monoclinic Mg2Mn(CN2)3 (C2/m) by Boltzmann equation in r²SCAN => share of the lattice thermal conductivity that is tunnelling between modes at 300 K by the Boltzmann equation in r2SCAN 5.00 %, mean width of the phonons, as a share of their frequency, at 300 K by the Boltzmann equation in r2SCAN 1.60 %
triclinic N2S4O2 (P-1) by PBEsol, with HSE06's band energies => acoustic phonons' share of the holes' resistance, to the nearest 5% 10 %, momentum relaxation time of holes 2 fs, hole mobility from full matrix elements, along the best axis 1 cm²/(V s), size of the Seebeck coefficient with 10¹⁸ holes per cm³, by that model 630 μV/K, holes' density-of-states mass on HSE06's bands 4.58 mₑ, weighted hole mobility, the mobility times the density-of-states mass to the power 3/2 6 cm²/(V s)
orthorhombic VWO4 (Cmmm), double counting: following, bands: r2scan, kelvin: 600, wavelength: 633 by r²SCAN+DMFT at 600 K with no U on the anions (remark: as a metal, which may be false) => gap of the paramagnet in DMFT's optics 0.0 eV, reflectance at 633 nm by DMFT 24 %, absorption coefficient at 633 nm by DMFT 9.6 per μm, weight of the conductivity under 0.5 eV by DMFT, as a share of the bands' 3 %, solar absorptance of a metal's flat surface by DMFT 78 %, daylight transmittance of a metal's 10 nm film by DMFT 62 %
trigonal Cu6Sc3In2AlO12 (P-31m), temperature: 300, grain: 50 by Boltzmann equation in PET-MAD, on a structure that the potential relaxed and DFT didn't => share of the lattice thermal conductivity that is tunnelling between modes at 300 K by the Boltzmann equation in a learned potential 4.84 %, share of the heat-carrying phonons' scattering that is by four-phonon collisions at 300 K by the Boltzmann equation in a learned potential 12.4 %, free path beyond which half of the heat is carried at 300 K by the Boltzmann equation in a learned potential 104.9 nm, lattice thermal conductivity along a at 300 K by the Boltzmann equation in a learned potential 14.45 W/(m K), lattice thermal conductivity along b at 300 K by the Boltzmann equation in a learned potential 14.45 W/(m K), lattice thermal conductivity along c at 300 K by the Boltzmann equation in a learned potential 12.67 W/(m K)
trigonal ordered GaGeSe0.5S0.5 (P3m1) by r²SCAN+D4 with independent particles and HSE06's gap, at long wavelengths => long-wave birefringence by independent particles 0.045, long-wave refractive index by independent particles 2.93
monoclinic YGaAlN3 (Cc) by r²SCAN, of the electrons alone, at long wavelengths => birefringence 0.028, refractive index 2.320
rhombohedral Cu3Co3S8 (R-3m) by r²SCAN => formation energy -0.41 eV per atom
cubic CaFeH3 (Pm-3m) by r²SCAN => largest atomic moment 0.91 μB, magnetisation 0.27 T, size of the spin polarisation at Fermi level 75 %, lead of parallel spins over the best other order 128 meV per magnetic atom
orthorhombic CaMg2WN4 (Pmn2_1) by r²SCAN => hydrostatic piezoelectric coefficient 3.7 pC/N, least principal strain coefficient in a field along the polar axis -8.4 pC/N, largest piezoelectric shear coefficient 18.3 pC/N, largest coupling of a shear thickness vibration 13.9 %, sensing figure of a clamped film 13.0 GV/m
Na2Pt3P (R-3m) by isotropic Eliashberg theory in r²SCAN => superconducting temperature by isotropic Eliashberg theory 0.4 K
rhombohedral Sc3O2S2 (R-3m) by r²SCAN, from the optical spectrum => plasma energy of the free electrons 2.84 eV
orthorhombic Ta5W4B2 (Cmmm) by r²SCAN => formation energy -0.38 eV per atom